Calculated properties

crystal; symmetry; system; method; remark; result
monoclinic LiAuS2(110) slab; C2/m, No. 12; 12.6 Å thick; DFT-LDA; -; electron affinity 5.01 eV
rhombohedral Ga5N2As2Sb(11-20) slab; R3m, No. 160; 3.7 Å thick; r2SCAN meta-GGA; -; ionization energy 5.52 eV
orthorhombic perovskite NaOsO3(100) slab; -; 10.7 Å thick; GGA-PBEsol; -; work function 5.12 eV
monoclinic Ti3SiO8; P2/m, No. 10; -; mBEEF; -; "calculated widest gap near the Fermi level 1.954 eV; calculated gap between filled and empty levels 1.954 eV"
orthorhombic ZnSbI; Cmcm, No. 63; two-dimensional (2D) nanosheet, 2 ML; r2SCAN+rVV10; -; calculated band gap 0.88 eV
monoclinic Sr3Au2Pb4; C2/m, No. 12; -; GGA-PBEsol; -; bulk modulus 42 GPa
monoclinic MgPbSe2; C2/m, No. 12; substitutional S on the Se site (next to 3 Mg and 3 Pb), on 1 of 16 sublattice sites; r2SCAN meta-GGA; -; substitution energy -0.24 eV
monoclinic Fe2Ir(100) slab; C2/m, No. 12; 8.3 Å thick; HISS; -; calculated band gap 0.00 eV
tetragonal Ga2S2Te; I41md, No. 109; substitutional Se on the Ga site, on 1 of 12 sublattice sites; mBEEF; doubtful: it includes the strain energy of another functional's geometry; substitution energy 3.15 eV
orthorhombic Sc3Ru2Co; Cmmm, No. 65; -; DFT-LDA; -; calculated band gap 0.00 eV
rhombohedral EuOF(0001) slab; -; 6.4 Å thick; BEEF-vdW; -; "density of states within about 0.2 eV of the Fermi level 1.800 states/eV per atom; spin polarisation near the Fermi level 100 %; largest spin moment on one atom 6.086 μB"
tetragonal CsAuH3(100) slab; I4/mmm, No. 139; 12.5 Å thick; BEEF-vdW; -; electron affinity 2.27 eV
tetragonal La2PdGa(110) slab; P4/mmm, No. 123; 10.3 Å thick; GGA-PBEsol; -; work function 2.74 eV
Ag7In6; R-3m; neutral In vacancy (8-fold site), 26-atom cell, Ag-rich; r2SCAN meta-GGA; doubtful; defect formation energy 0.51 eV
B2 RhAl; Pm-3m; Ru substituting for Al, 6.25% Ru; WC; doubtful; "net spin moment of the cell 1.302 μB; largest spin moment on one atom 0.771 μB"
rhombohedral BaCuZnAl; R3m, No. 160; -; r2SCAN+SOC; -; density of states within about 0.4 eV of the Fermi level 0.521 states/eV per atom
cubic MgZrPtPd; F-43m, No. 216; -; PET-OMAD-S (machine-learned potential); -; "shear modulus (Hill average) 37.94 GPa; Young's modulus (Hill average) 104.4 GPa; elastic constant C11 171.2 GPa; elastic constant C12 125.7 GPa; elastic constant C44 53.44 GPa; Poisson's ratio (Hill average) 0.376"
tetragonal CaMnRuGe2; I-4m2, No. 119; -; GGA-PBEsol; -; "density of states within about 0.4 eV of the Fermi level 0.511 states/eV per atom; spin polarisation near the Fermi level -10.01 %; largest spin moment on one atom 2.704 μB"
monoclinic In4TeS3; Pm, No. 6; -; r2SCAN meta-GGA; -; volume 27.3 Å³/atom
orthorhombic V2RhPt3(110) slab; Pmm2, No. 25; 4.4 Å thick; r2SCAN meta-GGA; -; density of states within about 0.2 eV of the Fermi level 0.844 states/eV per atom
cubic Ba2CdPoO6; Fm-3m, No. 225; substitutional F on the O site, on 1 of 24 sublattice sites; GGA-PBEsol; doubtful; substitution energy -2.01 eV
orthorhombic V3Rh5; Amm2, No. 38; -; r2SCAN meta-GGA; -; elastic Debye temperature 464.3 K
tetragonal Zr2PdGe2; P4/mbm, No. 127; neutral vacancy on the Ge sublattice, periodic cell with 30 atoms; r2SCAN meta-GGA; -; "mean outward shift of the defect site's first shell of neighbours -0.047 Å; largest shift of a host atom 0.169 Å"
orthorhombic Ca3CrN3(001) slab; Cmcm, No. 63; 7.5 Å thick; r2SCAN meta-GGA; doubtful: the cells may be in different spin or electronic states, so their differences needn't come from the stated change; ionization energy 3.15 eV